According to PBEsol, the (100) surface of LaCuOSe (P4/nmm) (4.0 Å film) has an electron affinity of 2.89 eV.

At the AM05 level, an orthorhombic MgSiN₂(100) slab (film thickness 13.2 Å) shows an electron affinity of 2.23 eV.

According to r2SCAN, the (11-20) surface of K4ZnP2 (R-3m) (5.7 Å film) has an electron affinity of 1.18 eV.

At the WC level, a (11-20) film of Ga2NAs (about 7 Å thick (on the ordered crystal's own axes), with Sb for the outermost As) shows an electron affinity of 4.07 eV.

According to PBE+D3, an ilmenite CdSnO₃(0001) slab (film thickness 20.0 Å) has an electron affinity of 5.11 eV.

At the PBEsol level, a monoclinic Ir₂SbAsS₂(001) slab (P2₁, #4) (film thickness 5.9 Å) shows an electron affinity of 4.52 eV.

According to PBE+D3(BJ), a sheet of WMoS2Te2 (Cm) (1 layer) (remark: doubtful) has an electron affinity of 3.21 eV.

According to HSE03, a tetragonal InBiGaAlSb₄(100) slab (I4̄, #82) (film thickness 12.8 Å) has an electron affinity of 4.32 eV.

At the HSE06@PBE level, a (110) slab of GaSb (around 9 Å in thickness) shows an electron affinity of 3.71 eV.

Experimentally, Ga2O3 (C2/m) has an electron affinity of 4 eV (approximate). At the r2SCAN+D3(BJ) level, a β-Ga₂O₃(001) slab (C2/m, #12) (film thickness 5.6 Å) shows an electron affinity of 5.01 eV.

At the HSE06@PBE level, a nanosheet of monoclinic ordered WS₁.₅Se₀.₅ (Pm, #6) (layer number N = 1) (remark: doubtful) shows an electron affinity of 3.14 eV.

According to HSE06, a (100) slab of LaZnSbO (about 8 Å thick, orientation given in the ordered crystal's axes, with phosphorus in place of the outermost antimony) has an electron affinity of 1.68 eV.

According to HSE06@PBE, a rhombohedral ordered Sn₀.₂₅Si₀.₇₅(112̄0) slab (R3m, #160) (slab thickness 8.1 Å, H-passivated) has an electron affinity of 3.24 eV.

According to PBE0@PBE, a NaCl-type SrS(110) slab (film thickness 8.6 Å) has an electron affinity of 1.44 eV.

At the PBEsol level, the (010) surface of BaPSe3 (P21/c) (8.1 Å film) shows an electron affinity of 4.22 eV.

According to SCAN, a trigonal ordered Sc₀.₅Ga₀.₅N(112̄0) slab (P3m1, #156) (film thickness 8.5 Å) has an electron affinity of 2.47 eV.

At the PBEsol level, the (010) surface of SnGeO4 (Cmmm) (13.1 Å film) shows an electron affinity of 6.51 eV.

At the PBEsol level, a nanosheet of ZrSe₂ shows an electron affinity of 5.20 eV.

According to HSE06@PBE, an orthorhombic ZnCl₂(010) slab (film thickness 15.6 Å) has an electron affinity of 3.54 eV.

Experiment gives PbSe (Fm-3m) an electron affinity of 4.2 eV. According to PBEsol, the (001) surface of rock-salt PbSe (Fm-3m) (18.3 Å film) has an electron affinity of 3.80 eV.

At the HSE06@PBE level, the (0001) surface of alpha-quartz GeO2 (P3121) (5.7 Å film) shows an electron affinity of 5.65 eV.

At the PW91 level, a (0001) film of CO2 (about 8 Å thick) shows an electron affinity of 3.92 eV.

At the r2SCAN level, a nanosheet of CdGeBr₄Cl₂ shows an electron affinity of 5.20 eV.

At the HSE06@PBE level, the (001) surface of Na2CdSnS4 (I-42m) (6.6 Å film) shows an electron affinity of 5.66 eV.

At the PBE0@PBE level, the (11-20) surface of ferroelectric LiTaO3 (R3c) (7.7 Å film) shows an electron affinity of 2.94 eV.

According to HSE06, an alpha-CsCl(110) slab (film thickness 11.2 Å) has an electron affinity of 0.92 eV.

At the PBEsol level, the (010) surface of Cd3Se2S (Cmc21) (7.4 Å film) shows an electron affinity of 4.37 eV.

According to HSE06@PBE, a nanosheet of 3R-MoSe₂ (R3m, #160) (thickness of 2 layers) (remark: doubtful) has an electron affinity of 3.61 eV.

According to r2SCAN+rVV10, a 2H-SiC(101̄0) slab (slab thickness 10.7 Å, H-passivated) has an electron affinity of 2.04 eV.

According to HSE06@PBE, a tetragonal LaSi₂TaO₈(100) slab (I4̄m2, #119) (film thickness 3.4 Å) has an electron affinity of 4.16 eV.

According to HSE03, the (010) surface of Sc2TiSiO7 (Cm) (4.3 Å film) has an electron affinity of 1.51 eV.

At the PBE level, the (111) surface of diamond-cubic Ge (Fd-3m) (10.0 Å film, hydrogen-capped) shows an electron affinity of 4.19 eV.